First-principles data

Rb2O2 (Pnma, no. 62) / r2SCAN / V/N 21.0 Å³/atom
CsInBr4 (P4/n, no. 85) / r²SCAN+rVV10 / ρ_calc 4.41 g/cm3 / energy relative to competing phases 26 meV atom⁻¹ / cohesive energy E_c 2.95 eV atom⁻¹